Simulation summary

| Compound | System | Method | Remark | Result |
|---|---|---|---|---|
| gaseous Rh(dmae)2 | name: bis(2-dimethylaminoethoxo)rhodium | ωB97M-V without VV10//ωB97X-D3(BJ) | - | electric dipole moment 0.11 D |
| Ru(PF3)4 on N/Ru(0001) at an N precoverage of 3.8 atoms/nm² | slab area 1.59 × 10⁻¹⁴ cm² per cell | rev-vdW-DF2 | an adsorbed state may be short-lived | shortest Ru-Ru bond length at the adsorbate/surface interface 2.67 Å; shortest P–Ru bond length between adsorbate and surface 2.39 Å; shortest F–Ru bond length between adsorbate and surface 2.37 Å; longest Ru–P bond in the adsorbed species 2.40 Å; longest F–P bond in the adsorbed species 1.67 Å |
| bare m-WO3(001) surface | ordered monolayer of the amine C18H39N (R-NH2 → RNH2*, R = octadecyl), coverage 1.84 molecules nm⁻², 1 per surface cell | rev-vdW-DF2 | - | no. of gauche bonds in tails 0 per cell; average number of bonds formed with the substrate 1 per molecule; d(N_mol–W_surf) 2.36 Å |
| transition state of the gas-phase ligand exchange Ir(MeCp)(cod) + AlH3 → IrH(cod) + AlH2(MeCp) | singlet path, step 1 of 2; cod: 1,5-cyclooctadiene | ωB97X-D3(BJ) | - | magnitude of the imaginary vibrational frequency 332 1/cm; d(Ir–Al) of the additional bond between the reactants 2.99 Å; Mayer bond order of the additional Ir–Al bond between the two reactants 0.19; Hirshfeld partial charge summed over the first reactant's atoms 0.25 e |
| C6* (chain) → CCCCC* + C* on Si-terminated NiSi2(111) | chain-C6: a chain of bare carbon atoms | optB88-vdW//rev-vdW-DF2 | not checked against measurements; the surface itself rearranges | reaction energy E_rxn, non-interacting separate adsorbates 1.87 eV |
| gas-phase dissociation ZnCl(OPh)⁺ → ZnCl + OPh⁺ | - | ωB97M-V//ωB97X-D3(BJ) | not checked against measurements | 0 K dissociation energy 3.47 eV |
| unimolecular decomposition SbFBr2⁻ → Br⁻ + SbFBr in vacuum | - | ωB97M-V//ωB97X-D3(BJ) | not checked against measurements | 0 K dissociation energy 1.46 eV |
| SiH⁺ formation via neutral loss of NCO from SiH(NCO)⁺ in the gas phase | - | ωB97M-V//ωB97X-D3(BJ) | not checked against measurements | 0 K dissociation energy 3.68 eV |
| a-SiO2 with 4.1 surface OH sites per nm² | etch step (*O)2SiF2 + CH3F(g) → (*O)SiF3 + *OCH3 (CH3F breaking the Si-O back bond; once the site has reacted with 1 HF), cleavage of the 1.61 Å bond of the Si initially coordinated by F at 1.57 and 1.58 Å and O at 1.60 and 1.61 Å, cell area 1.45 nm² | transition-state theory on RPBE//r²SCAN+rVV10 | r2SCAN+rVV10 missed its lab check on barriers; one patch of a glass that a learned potential made; one site of one small amorphous model; the surface is metastable, as it has a lower form | base-10 logarithm of the reaction rate in s⁻¹ per unoccupied site, starting from the gaseous reactant at 1 Torr and 25 °C -43.0; base-10 logarithm of the reaction rate in s⁻¹ per unoccupied site, starting from the gaseous reactant at 1 Torr and 250 °C -23.8; base-10 logarithm of the reaction rate in s⁻¹ per unoccupied site, starting from the gaseous reactant at 1 Torr and 600 °C -13.4 |
| Ca-substituted wurtzite ZnO (8.33% cation-site substitution) | (0001) film, in-plane biaxial strain +1%, a single quasi-random Zn44Ca4O48 configuration | DFT (PBEsol) | not checked against measurements | c-axis longitudinal speed of sound under open-circuit conditions 5.94 km s⁻¹ |
| a-In–Ga–Zn–O with cation ratio In:Ga:Zn = 4:2:3 | O atom (bonded to 3 In and 1 Ga; 2.93 Å from the defect) at an O vacancy holding one H (charge +1; as H on metal; the missing O was bonded to 2 In and 1 Ga; nearest metals Ga at 1.6 Å, In at 2.1 Å, In at 2.9 Å, In at 3.1 Å and Ga at 3.2 Å) | r2SCAN meta-GGA | not checked against measurements; a learned potential made the glass; without the cell's charged background, about 0.2 eV higher per unit of positive charge; with the core hole its sign may differ | initial-state O 1s core-level shift (CLS) from the mean O binding energy in the defect-free film 0.37 eV; initial-state contribution to the O 1s binding energy shift, referenced to the same atom with no defect present -0.05 eV |
| gaseous AlMe2(OMe) | name: methoxodimethylaluminium | ωB97M-V//ωB97X-D3(BJ) | not checked against measurements | vertical IP 9.80 eV; adiabatic IE 9.05 eV |